formula  symmetry  case  measured  method  result
ordered TiSi0.75Ge0.25  Pmmm  -  -  DFT (PBE)  density of states N(E) averaged over approximately EF ± 0.4 eV 0.615 states/eV per atom
CrN  P6_3/mmc  -  CrN (fcc, Fm-3m): density 6.14 g/cm³  DFT (LDA)  volumetric mass density 7.160 g cm⁻³; avg. NN distance rNN 1.979 Å; lattice parameter a 2.636 Å; c-axis lattice parameter 10.17 Å; average bond length from Cr to its 6 closest atoms 1.983 Å
TlPbI3  Cmcm  -  -  DFT (LDA)  hole effective mass mh* harmonically averaged over directions 0.528 m0
K2CdPbPSb  Pm  1:1 superlattice  -  PET-OMAD-S (machine-learned potential)  Voigt–Reuss–Hill shear modulus 9.81 GPa; Hill-averaged Young's modulus 25.32 GPa; Hill-averaged Poisson ratio 0.290; isotropic aggregate VP 2.724 km s⁻¹; S-wave velocity of the polycrystalline material 1.481 km s⁻¹; Debye temperature from elastic constants 151.7 K
CdBr2  -  two-dimensional structure, two monolayers in the same orientation, bromine above cadmium  -  hybrid DFT (HSE06)  EA 3.78 eV
ordered MoTe0.5S0.5Se  R3m  1:1 superlattice  -  PET-OMAD-S+D3(BJ) (machine-learned potential)  C44 28.91 GPa; Hill-averaged Poisson ratio 0.244
ZrTaW  Imma  -  -  PET-OMAD-S (machine-learned potential)  V/N 18.5 Å^3/atom
CoTe2  -  sheet, two layers, parallel, Te over Te  -  rev-vdW-DF2  lattice parameter a 3.731 Å; avg. NN distance rNN 2.533 Å; z_max − z_min of the atomic positions 8.733 Å; vertical separation of the two layer centers 6.011 Å